DFT-r2SCAN predicts that Al8ScCa3 (#156) has an absorption cross section per particle volume (C_abs/V) for a small sphere immersed in water, 400 to 700 nm of 14 μm²/μm³ and an absorption cross section per particle volume (C_abs/V) for a small sphere immersed in water, 700 to 1350 nm of 5.5 μm²/μm³.
DFT-r2SCAN predicts that Au2Ta4CN (#164) has an absorption cross section per particle volume (C_abs/V) for a small sphere immersed in water, 400 to 700 nm of 12 μm²/μm³ and an absorption cross section per particle volume (C_abs/V) for a small sphere immersed in water, 700 to 1350 nm of 5.2 μm²/μm³.
DFT-r2SCAN predicts that GaTiCu2 (#216) has an absorption cross section per particle volume (C_abs/V) for a small sphere immersed in water, 400 to 700 nm of 15 μm²/μm³ and an absorption cross section per particle volume (C_abs/V) for a small sphere immersed in water, 700 to 1350 nm of 6.7 μm²/μm³.
DFT-r2SCAN predicts that V2B3 (#63) has an absorption cross section per particle volume (C_abs/V) for a small sphere immersed in water, 400 to 700 nm of 13 μm²/μm³ and an absorption cross section per particle volume (C_abs/V) for a small sphere immersed in water, 700 to 1350 nm of 5.5 μm²/μm³.
DFT-r2SCAN gives Sr2In5Sn4 (C2/m) an absorption cross section per particle volume (C_abs/V) for a small sphere immersed in water, 400 to 700 nm of 12 μm²/μm³ and an absorption cross section per particle volume (C_abs/V) for a small sphere immersed in water, 700 to 1350 nm of 3.4 μm²/μm³.
DFT-r2SCAN gives InAu6Ca (#38) an absorption cross section per particle volume (C_abs/V) for a small sphere immersed in water, 400 to 700 nm of 28 μm²/μm³ and an absorption cross section per particle volume (C_abs/V) for a small sphere immersed in water, 700 to 1350 nm of 2.1 μm²/μm³.
DFT-r2SCAN gives Ga4Au4Sr3 (#71) an absorption cross section per particle volume (C_abs/V) for a small sphere immersed in water, 400 to 700 nm of 29 μm²/μm³ and an absorption cross section per particle volume (C_abs/V) for a small sphere immersed in water, 700 to 1350 nm of 5.0 μm²/μm³.
DFT-r2SCAN gives GaTa4Se8 (F-43m) an absorption cross section per particle volume (C_abs/V) for a small sphere immersed in water, 400 to 700 nm of 8.3 μm²/μm³ and an absorption cross section per particle volume (C_abs/V) for a small sphere immersed in water, 700 to 1350 nm of 2.8 μm²/μm³.
DFT-r2SCAN gives ScTi2Ni2 (P4/mbm) an absorption cross section per particle volume (C_abs/V) for a small sphere immersed in water, 400 to 700 nm of 14 μm²/μm³ and an absorption cross section per particle volume (C_abs/V) for a small sphere immersed in water, 700 to 1350 nm of 4.2 μm²/μm³.
DFT-r2SCAN gives BiIn2La8 (#12) an absorption cross section per particle volume (C_abs/V) for a small sphere immersed in water, 400 to 700 nm of 19 μm²/μm³ and an absorption cross section per particle volume (C_abs/V) for a small sphere immersed in water, 700 to 1350 nm of 4.1 μm²/μm³.
DFT-r2SCAN gives HfTiAl (P63/mmc) an absorption cross section per particle volume (C_abs/V) for a small sphere immersed in water, 400 to 700 nm of 13 μm²/μm³ and an absorption cross section per particle volume (C_abs/V) for a small sphere immersed in water, 700 to 1350 nm of 4.3 μm²/μm³.
DFT-r2SCAN gives Pd12GeBi3 (#123) an absorption cross section per particle volume (C_abs/V) for a small sphere immersed in water, 400 to 700 nm of 12 μm²/μm³ and an absorption cross section per particle volume (C_abs/V) for a small sphere immersed in water, 700 to 1350 nm of 3.3 μm²/μm³.
DFT-r2SCAN gives TiCo3Ga2 (P4/mmm) an absorption cross section per particle volume (C_abs/V) for a small sphere immersed in water, 400 to 700 nm of 9.6 μm²/μm³ and an absorption cross section per particle volume (C_abs/V) for a small sphere immersed in water, 700 to 1350 nm of 5.1 μm²/μm³.
DFT-r2SCAN gives InAu2Pd5 (#139) an absorption cross section per particle volume (C_abs/V) for a small sphere immersed in water, 400 to 700 nm of 19 μm²/μm³ and an absorption cross section per particle volume (C_abs/V) for a small sphere immersed in water, 700 to 1350 nm of 4.2 μm²/μm³.
DFT-r2SCAN predicts that CuRh4Nb5 (#123) has an absorption cross section per particle volume (C_abs/V) for a small sphere immersed in water, 400 to 700 nm of 11 μm²/μm³ and an absorption cross section per particle volume (C_abs/V) for a small sphere immersed in water, 700 to 1350 nm of 4.6 μm²/μm³.
DFT-r2SCAN predicts that Mg3NiPt2In3 (P-62m) has an absorption cross section per particle volume (C_abs/V) for a small sphere immersed in water, 400 to 700 nm of 19 μm²/μm³ and an absorption cross section per particle volume (C_abs/V) for a small sphere immersed in water, 700 to 1350 nm of 3.4 μm²/μm³.
DFT-r2SCAN gives SnRhLa (#12) an absorption cross section per particle volume (C_abs/V) for a small sphere immersed in water, 400 to 700 nm of 15 μm²/μm³ and an absorption cross section per particle volume (C_abs/V) for a small sphere immersed in water, 700 to 1350 nm of 5.9 μm²/μm³.
DFT-r2SCAN gives IrFe2Ti (#123) an absorption cross section per particle volume (C_abs/V) for a small sphere immersed in water, 400 to 700 nm of 9.4 μm²/μm³ and an absorption cross section per particle volume (C_abs/V) for a small sphere immersed in water, 700 to 1350 nm of 3.3 μm²/μm³.
DFT-r2SCAN gives In5CuLa6 (#65) an absorption cross section per particle volume (C_abs/V) for a small sphere immersed in water, 400 to 700 nm of 18 μm²/μm³ and an absorption cross section per particle volume (C_abs/V) for a small sphere immersed in water, 700 to 1350 nm of 4.5 μm²/μm³.
DFT-r2SCAN predicts that Au5Mg6Ge (#65) has an absorption cross section per particle volume (C_abs/V) for a small sphere immersed in water, 400 to 700 nm of 8.1 μm²/μm³ and an absorption cross section per particle volume (C_abs/V) for a small sphere immersed in water, 700 to 1350 nm of 1.5 μm²/μm³.
r2SCAN+rVV10 gives Bi2InZnBa (#12) an absorption cross section per particle volume (C_abs/V) for a small sphere immersed in water, 400 to 700 nm of 12 μm²/μm³ and an absorption cross section per particle volume (C_abs/V) for a small sphere immersed in water, 700 to 1350 nm of 3.9 μm²/μm³.
r2SCAN+rVV10 gives PdLaSb (#194) an absorption cross section per particle volume (C_abs/V) for a small sphere immersed in water, 400 to 700 nm of 14 μm²/μm³ and an absorption cross section per particle volume (C_abs/V) for a small sphere immersed in water, 700 to 1350 nm of 2.6 μm²/μm³.
DFT-r2SCAN predicts that Sn4Au3AgSr2 (#115) has an absorption cross section per particle volume (C_abs/V) for a small sphere immersed in water, 400 to 700 nm of 21 μm²/μm³ and an absorption cross section per particle volume (C_abs/V) for a small sphere immersed in water, 700 to 1350 nm of 6.7 μm²/μm³.
DFT-r2SCAN gives Ru2FeW (#123) an absorption cross section per particle volume (C_abs/V) for a small sphere immersed in water, 400 to 700 nm of 7.2 μm²/μm³ and an absorption cross section per particle volume (C_abs/V) for a small sphere immersed in water, 700 to 1350 nm of 2.8 μm²/μm³.